[r2SCAN] HfTiZnN in P63mc, (10-10) surface: surface energy = 1.64 J/m2
[r2SCAN] Sc6Zr2N in C2/c: bulk modulus = 75 GPa